Computed values

Calculations on HMnOI in Cmc2₁, No. 36 with SevenNet-l3i5 (machine-learned potential) yield a volume of 17.5 Å³/atom.
Calculations on Hf₄TeSe₃ in Cc, No. 9 (ordering with Cc symmetry, 50% of pairs unlike) with PET-MAD-S 1.6 (machine-learned potential) yield a volume of 20.4 Å³/atom.
With MACE-MPA-0 (machine-learned potential), we obtain for Re₃PtS₄Te₄ in R3m, No. 160 a G_H of 19.39 GPa, a polycrystalline Young's modulus (Hill) of 50.75 GPa, a C11 of 98.12 GPa, a C12 of 43.70 GPa, a C13 of 24.78 GPa and a C33 of 48.45 GPa.
With MN12-SX, we obtain for Mg₂HgZnTe₄ in Pm, No. 6 a theoretical E_gap of 1.46 eV.
With DFT-PBEsol, we obtain for CsAgS₃ in C2/c, No. 15 ((001) in-plane biaxial strain of +1%) a volume of 27.1 Å³/atom.
With DFT-r2SCAN, we obtain for SrCoGaO₆ in P312, No. 149 a density of states N(E) averaged over approximately E_F ± 0.2 eV of 0.665 states/eV per atom, a spin polarisation near the Fermi level of -100 % and a maximum spin magnetic moment on a single atom of 1.388 μB.
Calculations on Ba2HfO4 in I4/mmm with BEEF-vdW yield a volume of 17.1 Å³/atom.
Calculations on C3H12AlN in R3m with HSE06+D3(BJ) yield a theoretical lowest direct band-gap energy E_dir of 6.796 eV.
Calculations on Y₆ScInN₈ in P2/m, No. 10 with r²SCAN-L yield a volume of 13.9 Å³/atom.
Calculations on Zr₅Zn₄Al in P4/mmm, No. 123 with PET-MAD-S 1.6 (machine-learned potential) (remark: without LO-TO splitting) yield a highest phonon wavenumber at q = 0 (without LO–TO splitting) of 309 cm⁻¹.
Calculations on C₉H₇N₅ in P-1, No. 2 (P = 4.5 GPa) with HSE06+D3 yield a longest H bond length in the first coordination shell of 1.086 angstrom and a volumetric strain of -17.75 %.
Calculations on NiAs-type BeTe in P6₃/mmc, No. 194 with DFT (LDA) yield a theoretical E_gap of 0.00 eV. In experiments on BeTe (zinc blende, F-43m), the band gap is 2.8 eV (300 K, indirect, optical reflection).
Calculations on AlGaN₂ in P3m1, No. 156 with DFT-r2SCAN yield a volume of 10.9 Å³/atom.
With DFT-PBEsol, we obtain for filled β-cristobalite-type CsTaN2 in Fd-3m an electron band mass of 0.37 m₀.
Calculations on ScRhCoSi₂ in C2, No. 5 (+0.5% strain applied along the [100] axis) with DFT-r2SCAN yield a unit-cell parameter a of 5.508 angstrom, a b-axis lattice constant of 16.38 angstrom, a lattice parameter c of 5.550 angstrom, a density of 6.026 g/cc, an average distance from each atom to its closest neighbor of 2.395 angstrom and a shortest Si–X distance (X in the first shell) of 2.221 angstrom.
Calculations on ZrTe2O6 in P-3m1 with r²SCAN+rVV10 yield a theoretical lowest direct band-gap energy E_dir of 4.085 eV.